Computed values

According to PBEsol ΔSCF on r2SCAN+rVV10 geometries, a surface Zr atom (bonded to 6 O, and to Cl of the adsorbate; 1.5 Å below the adsorbate-free surface's top heavy atom; one of 2 alike) beside intact adsorbed SiHCl3 on OH-terminated m-ZrO2(-111) (4.5 bridging OH nm⁻²) (adsorbed at an areal density of 0.75/nm²) (remark: its lab check passed, but had no case like this; its calibration, in a metal, may not carry over; at best metastable, as a reacted form is lower; a bond of the surface opens; less sure for a transition metal in a compound) has a core-level Zr 3d5/2 binding energy (from the vacuum level of the adsorbate-free surface, calibrated to one measured line) of 185.94 eV.